Compound, Symmetry, System, Method, Result
Pd2Au2Bi(100), P4/mbm, thickness t = 10.8 Å, r2SCAN, workfunction 4.78 eV
CaFeCoC2, I-4m2, -, r2SCAN, DOS near E_F (about ±0.2 eV) 0.401 states/eV per atom